Calculated properties

At the MACE-MPA-0 (machine-learned potential) level, CaInLaZn in F-43m shows a B0 of 43 GPa.

According to DFT-PBEsol, HgLi2O4Pb in I-42m has a B0 of 54 GPa.